| Formula | Space group | Theory | Energy of mixing from GeSe2 and GeS2 in the Fdd2 structure [meV/atom] |
|---|---|---|---|
| Ge₂Se₃S | No. 1 | DFT-PBE | -0.087 |